Within r2SCAN+rVV10, the reaction Si-CH3 + HBr → Si-Br + CH4 of one molecule with one Si-CH3 bond in organosilicate glass (SiCOH) with two methyl groups to three Si (modelled as Si27C18O45H54) (at one 1.83 Å bond picked for a low transition state, with the attacked Si bonded to 3 O and 1 C, and the leaving C to 3 H and 1 Si at angles of 110°, 110° and 113° to the bond, at the transition state) (remark: the glass is a bond-switching model) is found to have a net atomic charge on the attacked Si (Bader) of 3.15 e, a Bader charge of the leaving carbon of -0.31 e, a QTAIM charge of the molecule's Br atom of -0.68 e and a Bader charge q(H) of the transferred atom of -0.08 e.
Within r2SCAN+rVV10, the reaction Si-H + HF → Si-F + H2 of one molecule with one Si-H bond in Si₄₄N₆₂H₂₆ supercell representing amorphous SiN:H with 20 at% H (at one 1.47 Å bond picked as typical, with the attacked Si bonded to H at 1.47, N at 1.72, N at 1.75 and N at 1.85 Å, and the leaving H to 1 Si, at the transition state) (remark: the glass is a bond-switching model) is found to have a net atomic charge on the attacked Si (Bader) of 3.01 e, a Bader charge of the leaving hydrogen of -0.54 e, a QTAIM charge of the molecule's F atom of -0.77 e and a Bader charge q(H) of the transferred atom of 0.51 e.
The reaction Si-N + HCl → Si-Cl + H-N of one molecule with one Si-N bond in a-SiOCN containing 11 at.% H (Si₄₀O₄₀N₁₈C₁₀H₁₄ cell) (at one 1.69 Å bond picked for a low transition state, with the attacked Si bonded to 2 O and 2 N, and the leaving N to 1 H and 2 Si at angles of 117° and 135° to the bond, with the molecule beside it, before it reacts) was studied in r2SCAN+rVV10 (remark: the glass is a bond-switching model), where its net atomic charge on the attacked Si (Bader) equals 3.18 e, its Bader charge of the leaving nitrogen equals -1.98 e, its QTAIM charge of the molecule's Cl atom equals -0.40 e and its Bader charge q(H) of the transferred atom equals 0.38 e.
Within r2SCAN+rVV10, the reaction Si-O + HF → Si-F + H-O of one molecule with one Si-O bond in Si₂₂C₂₂O₃₃H₆₆ model of organosilicate glass (SiCOH) with a methyl-to-silicon ratio of 1 (at one 1.63 Å bond picked as typical, with the attacked Si bonded to 3 O and 1 C, and the leaving O to 2 Si at an angle of 133° to the bond, with the molecule beside it, before it reacts) (remark: the glass is a bond-switching model) is found to have a net atomic charge on the attacked Si (Bader) of 3.14 e, a Bader charge of the leaving oxygen of -1.63 e, a QTAIM charge of the molecule's F atom of -0.80 e and a Bader charge q(H) of the transferred atom of 0.76 e.
The reaction Si-O + NH3 → Si-NH2 + H-O of one molecule with one Si-O bond in amorphous SiO2 of ordinary density, built by bond switching (at one 1.62 Å bond picked as typical, with the attacked Si bonded to 4 O, and the leaving O to 2 Si at an angle of 157° to the bond, in the product) was studied in r2SCAN+rVV10 (remark: the glass is a bond-switching model), where its net atomic charge on the attacked Si (Bader) equals 3.24 e, its Bader charge of the leaving oxygen equals -1.46 e, its QTAIM charge of the molecule's N atom equals -1.63 e and its Bader charge q(H) of the transferred atom equals 0.65 e.
The reaction Si-N + H2S → Si-SH + H-N of one molecule with one Si-N bond in glassy Si₃N₄ (at one 1.65 Å bond picked for a low transition state and for a low product, with the attacked Si bonded to 4 N, and the leaving N to 3 Si at angles of 118° and 132° to the bond, before the molecule comes) was studied in r2SCAN+rVV10 (remark: a learned potential made the glass), where its net atomic charge on the attacked Si (Bader) equals 3.07 e and its Bader charge of the leaving nitrogen equals -2.32 e.
Within r2SCAN+rVV10, the reaction Si-O + H2O → Si-OH + H-O of one molecule with one Si-O bond in amorphous silicon oxycarbide with 9% C and no H (modelled as Si42C10O64) (at one 1.68 Å bond picked for a low transition state and for a low product, with the attacked Si bonded to 3 O and 1 C, and the leaving O to 2 Si at an angle of 125° to the bond, before the molecule comes) (remark: the glass is a bond-switching model) is found to have a net atomic charge on the attacked Si (Bader) of 3.14 e and a Bader charge of the leaving oxygen of -1.61 e.
Within r2SCAN+rVV10, the reaction Si-OH + HF → Si-F + H2O of one molecule with one Si-OH bond in amorphous SiO₂ containing one OH for every six silicon atoms (simulated as Si₃₆O₇₅H₆) (at one 1.62 Å bond picked for a low transition state, with the attacked Si bonded to 4 O, and the leaving O to 1 H and 1 Si at an angle of 118° to the bond, in the product) (remark: the glass is a bond-switching model) is found to have a net atomic charge on the attacked Si (Bader) of 3.26 e and a QTAIM charge of the molecule's F atom of -0.85 e.
Within r2SCAN+rVV10, the reaction Si-C + H2 → Si-H + H-C of one molecule with one Si-C bond in a-SiCN:H (39 at.% H, Si₃₆N₂₂C₂₈H₅₄) (at one 1.95 Å bond picked for a low transition state, with the attacked Si bonded to 2 N and 2 C, and the leaving C to 1 H and 3 Si at angles of 85°, 108° and 122° to the bond, before the molecule comes) (remark: the glass is a bond-switching model) is found to have a net atomic charge on the attacked Si (Bader) of 2.94 e and a Bader charge of the leaving carbon of -2.07 e.
The reaction Si-O + HF → Si-F + H-O of one molecule with one Si-O bond in organosilicate glass (SiCOH) with CH2 as a quarter of its bridges (modelled as Si32C16O48H32) (at one 1.62 Å bond picked for a low transition state, with the attacked Si bonded to 3 O and 1 C, and the leaving O to 2 Si at an angle of 127° to the bond, at the transition state) was studied in r2SCAN+rVV10 (remark: the glass is a bond-switching model; the attacked bond doesn't fully break), where its net atomic charge on the attacked Si (Bader) equals 3.15 e, its Bader charge of the leaving oxygen equals -1.58 e, its QTAIM charge of the molecule's F atom equals -0.82 e and its Bader charge q(H) of the transferred atom equals 0.70 e.
The reaction Si-O + H2O → Si-OH + H-O of one molecule with one Si-O bond in glassy Hf₂Si₂O₅N₂ (at one 1.62 Å bond picked for a low transition state and for a low product, with the attacked Si bonded to 3 O and 1 N, and the leaving O to 2 Si at an angle of 132° to the bond, in the product) was studied in r2SCAN+rVV10 (remark: a learned potential made the glass; other bonds change too), where its net atomic charge on the attacked Si (Bader) equals 3.20 e, its Bader charge of the leaving oxygen equals -1.50 e, its QTAIM charge of the molecule's O atom equals -1.50 e and its Bader charge q(H) of the transferred atom equals 0.69 e.
The reaction Si-O + HCl → Si-Cl + H-O of one molecule with one Si-O bond in Si₃₀C₁₀O₅₅H₃₀ supercell representing OSG (SiCOH) with 1 terminal methyl per 3 Si (at one 1.62 Å bond picked for a low transition state, with the attacked Si bonded to 4 O, and the leaving O to 2 Si at an angle of 122° to the bond, at the transition state) was studied in r2SCAN+rVV10 (remark: the glass is a bond-switching model), where its net atomic charge on the attacked Si (Bader) equals 3.21 e, its Bader charge of the leaving oxygen equals -1.55 e, its QTAIM charge of the molecule's Cl atom equals -0.66 e and its Bader charge q(H) of the transferred atom equals 0.61 e.